Simulation summary

Mo at the Σ3 (111)[1-10] symmetric tilt grain boundary (coherent twin) in fcc Rh (1.33 solute atoms per nm²) was studied in DFT-PBEsol (remark: the same calculation in r2SCAN missed its lab check), where its most negative segregation energy among the sites, from the most stable site in bulk Rh (negative = attractive) equals -0.06 eV.